First-principles data

body-centered cubic aluminum by HSEsol (remark: doubtful: it includes the strain energy of another functional's geometry) => structural energy difference ΔE relative to the fcc phase 109.7 meV atom⁻¹